compound & symmetry & case & functional & remark & surface formation energy [J/m2] \\
\hline
(0001)-oriented V$_{6}$WSe$_{11}$S$_{3}$ surface & R3, No. 146 & - & r²SCAN+D4 & - & 0.16 \\
(101)-oriented SrNiGa$_{2}$Ge surface & I4mm, No. 107 & spin-unpolarized & r2SCAN & - & 1.03 \\
(21-30)-oriented LiCu$_{3}$AlSbO$_{6}$ surface & P-6c2, No. 188 & - & r2SCAN & may be polar & 1.10 \\
(100)-oriented RuAl$_{3}$Ge$_{2}$ surface & Pbcn, No. 60 & - & r2SCAN & - & 1.37 \\